{"compound": "(001) rocksalt MgO surface", "system": "film 12.6 angstroms in thickness", "method": "HSE", "ionisation energy [eV]": 6.37, "observed": "MgO (Fm-3m): ionisation energy = 6.7 eV (MIES)"}
{"compound": "HfTiSi2", "space_group": "Pmn21", "system": "(100) surface, 5.5 Å film", "method": "r²SCAN", "density of electronic states g(E) within roughly 0.2 eV on either side of the Fermi level [states/eV per atom]": 0.446}